First-principles data

| Compound | System | Theory | Remark | Result |
|---|---|---|---|---|
| amorphous SiO2 with 4.1 OH per nm² | H2O adsorbed on a full inhibitor layer of butanoic acid (bound by nPrCOOH + OH* → C4H7O2* + H2O; 3.4 per nm²), 1.45 nm² cell | rev-vdW-DF2//r2SCAN+rVV10 | r2SCAN+rVV10 missed its lab check on layers' densities and losses; one patch of a glass that a learned potential made; the slab has a lower form | molecular adsorption energy (negative if bound) -0.46 eV |
| clean Cu(111) surface | reaction Ru(tmm)(CO)3 → Ru(tmm)(CO)2* + CO* (Ru(tmm)(CO)3 = tricarbonyl(trimethylenemethane)ruthenium) at a full inhibitor layer of (dimethylamino)dimethyl(octyl)silane (bound by SiMe2(nOct)(NMe2) → SiC12H28N* + ½ H2; 1.3 per nm²), in-plane cell area 1.48 nm², pressure of the gas 10 Pa | transition-state theory on rev-vdW-DF2//r2SCAN+rVV10 | not checked against measurements; from a constrained structure, not a true saddle; the inhibitors move aside, over an unknown barrier; the product can fall back, so it assumes a further step that takes 1 s; the top may be a constrained point on the way into the layer; with estimated vibrations | common logarithm of the net per-site reaction rate in s⁻¹ at 150 °C, competition from other reactions ignored -10.3; common logarithm of the net per-site reaction rate in s⁻¹ at 250 °C, competition from other reactions ignored -9.1; common logarithm of the net per-site reaction rate in s⁻¹ at 350 °C, competition from other reactions ignored -9.6 |
| TiN(100) (clean surface) | reaction MoO2Cl2 → MoO2Cl* + Cl* at a full inhibitor layer of 1,3-diisopropylimidazol-2-ylidene (bound by IiPr → C9H15N2* + ½ H2; 1.7 per nm²), less one molecule per cell,, in-plane cell area 1.78 nm² | r2SCAN+rVV10 | its electronic state is in doubt | d$_{TS}$(Mo–Cl), reacting atoms 3.91 angstrom; d$_{TS}$(Cl–Ti), reacting atoms 2.80 angstrom |
| clean Ru(0001) surface | reaction Hf(NMe2)4 → Hf(NMe2)3* + NMe2* (Hf(NMe2)4 = tetrakis(dimethylamido)hafnium) at a full inhibitor layer of butylsilane (bound by SiH3(nBu) → SiC4H10* + H2; 6.3 per nm²), less one molecule per cell,, in-plane cell area 1.57 nm² | r2SCAN+rVV10 | not checked against measurements; a surface atom is drawn up, over an unknown barrier; from a constrained structure, not a true saddle; the reference layer relaxed to a lower form | energy of the transition state with respect to the separated reactants 5.90 eV; reaction barrier from the adsorbed state 6.52 eV; ΔE$_{TS}$, inhibited minus uninhibited surface, each at its best site 9.09 eV |
| amorphous HfO2 with 6.7 OH per nm² | inhibitor layer of butylsilane (bound by SiH3(nBu) + H* → SiC4H11* + H2), 1.19 nm² cell | HSE06-D3(BJ)//r2SCAN+rVV10 | r2SCAN+rVV10 missed its lab check on layers' densities and losses; one patch of a glass that a learned potential made; this layer may not form | differential reaction energy per molecule between coverages of 0 and 0.8 nm⁻² -1.64 eV |
| clean W(110) surface | reaction MoO2(acac)2 → C10H13MoO6* + H* (by C-H scission; MoO2(acac)2 = bis(acetylacetonato)dioxomolybdenum) at a full inhibitor layer of (dimethylamino)trimethylsilane (bound by SiMe3(NMe2) → SiC5H14N* + ½ H2; 2.0 per nm²), in-plane cell area 1.48 nm² | r2SCAN+rVV10 | - | Bader charge on the reacting W atom in the transition state 0.08 e; Bader charge on the reacting C atom in the transition state -0.11 e; Bader charge on the reacting H atom in the transition state -0.19 e |
| amorphous Al$_2$O$_3$ film surface with an areal OH density of 7.2/nm² | reaction [C6H6N]* + MoO2Br2 → Br* + [C6H6N]MoO2Br at a full inhibitor layer of aniline (bound by aniline + OH* → C6H6N* + H2O; 4.5 per nm²), in-plane cell area 1.11 nm², pressure of the gas 10 Pa | transition-state theory on HSE06-D3(BJ)//r2SCAN+rVV10 | not checked against measurements; from a constrained structure, not a true saddle; one patch of a glass that a learned potential made; the slab has a lower form; the top may be a constrained point on the way into the layer; with estimated vibrations | log10 of the surface reaction rate constant relative to the adsorbed state, k in s⁻¹, T = 400 °C 1.1 |
| Si0.5Ge0.5(100)-(2×1), with one H on each dimer atom | reaction PH2(tBu) → PH(tBu)* + H* (PH2(tBu) = (tert-butyl)phosphine), 1.22 nm² cell | r2SCAN+rVV10 | not checked against measurements; one random arrangement of the alloy | adsorbed-product state energy with respect to the isolated reactants -0.43 eV |